HSE06+D3(BJ)//r2SCAN+rVV10 predicts that Ru_2 on Si(100)-(2×1) fully terminated by H at one H per dimer atom (lowest-energy motif found, surface reactions not excluded) (remark: the same calculation in r2SCAN+rVV10 missed its lab check; an atom lies within the surface; the lowest form lies wholly beneath the top layer; it reacts with the surface, and a lower structure may well be missing) has a binding energy per atom against isolated adatoms (positive if bound) of 0.16 eV and a binding energy per atom against free atoms (positive if bound) of 4.84 eV.